Calculated properties

Calculations on gaseous NbO(NH2)2 (name: diamidooxoniobium) with ωB97X-D3(BJ) yield a Nb partial atomic charge (Hirshfeld) of 0.76 e, an O partial atomic charge (Hirshfeld) of -0.44 e, a sum of Hirshfeld atomic charges within each amido ligand of -0.16 e, a Hirshfeld spin density on Nb of 0.98, a Hirshfeld spin density on O of 0.00 and a Hirshfeld spin population on each NH2 ligand of 0.01.
Calculations on a surface Ru atom (bonded to 9 Ru, and to C and O of the adsorbate; 0.1 Å above the adsorbate-free surface's top heavy atom) beside intact adsorbed butanal on Ru(0001) (clean surface) (adsorbed at an areal density of 0.99/nm²) with r2SCAN+rVV10 yield a shortest Ru-Ru bond distance of 2.62 Å, a longest Ru–Ru bond length of 2.78 Å, a distance from surface Ru to the bonded C atom of the adsorbate of 2.16 Å and a distance from surface Ru to the bonded O atom of the adsorbate of 2.28 Å.
Calculations on a single Cu adatom on Co(0001) with 0.25 ML Sb substituted into the top layer with RPBE (remark: the added element's arrangement is assumed) yield a shortest interatomic distance to Co at the top of the lowest hopping barrier of 2.35 Å, a perpendicular height at the transition state for the most favourable hop, referenced to the clean surface's highest atom of 1.29 Å, a Bader partial charge at the lowest-barrier hop's transition state of 0.09 e and an adatom spin moment magnitude (Hirshfeld) at the lowest-barrier hopping saddle point of 0.06 μB.
Calculations on the exchange reaction MoO2Br2(g) + AlH(CH3)2(g) → MoH(O)2Br(g) + Al(CH3)2Br(g) with ωB97X-D3(BJ) yield an internuclear separation of the reacting Mo–Br bond in the first reactant of 2.38 Å, a Mayer bond order in reactant 1 of the Mo–Br bond involved in the reaction of 1.03, a Hirshfeld atomic charge on molybdenum in reactant 1 of 0.83 e, an Al–H bond length (reacting bond, second reactant) of 1.59 Å, an Al–H Mayer bond order in the second reactant (reacting bond) of 0.94 and a Hirshfeld (stockholder) charge of aluminum in the second reactant of 0.55 e.
With r2SCAN on HSE06 geometries, we obtain for a P atom occupying a Si lattice site next to a N atom occupying an O lattice site (PSi–NO) in alpha-quartz SiO2 [P3221] (charge -1, spin 1/2, about C1 symmetry, nucleus: P with 1 N at 1.56 Å and 3 O at 1.65 to 1.79 Å, part of the defect and with the most spin) (remark: this charge is never the stable one) a N↑ − N↓ in the atom's Voronoi cell of 0.486 electrons.
Calculations on aminated m-HfO2(001) (initially 3.8 μ-NH2 nm⁻² and 3.8 μ-OH nm⁻²) at an adsorbed HCl coverage of 7.6 nm⁻² (simulation cell with a 1.05 nm² cross-section parallel to the surface) with r2SCAN+rVV10 (remark: a rebuilt layer, which a real surface needn't reach; the starting surface has a lower form) yield an average Bader charge on added H atoms coordinated to 1 N of 0.46 e and a mean H-N bond distance for added H coordinated to 1 N of 1.029 Å.
With r2SCAN+rVV10//rev-vdW-DF2, we obtain for the reaction RuCl2(CO)3* + Si* → RuCl(CO)3* + SiCl* on Ru/Si-terminated CsCl-type RuSi(110) (remark: the same calculation in rev-vdW-DF2 missed its lab check) an Ea relative to separately adsorbed reactants of 0.46 eV.
With DFT-r2SCAN, we obtain for a Zn atom (bonded to 5 O; 3.89 Å from the defect) at an O vacancy (charge 0; the missing O was bonded to 2 In, 1 Ga and 1 Zn; nearest metals Zn at 1.5 Å, Ga at 1.6 Å, In at 2.3 Å, In at 2.6 Å and Zn at 3.8 Å) in low-density a-InGaZnO4 (ρ = 5.53 g/cm³) (remark: not checked against measurements; a learned potential made the glass; with the core hole its sign may differ) a ΔEB(Zn 1s, initial state) with respect to the pristine-film Zn average of -0.46 eV and an initial-state zinc 1s core-electron binding energy minus that of the same atom without the defect of 0.00 eV.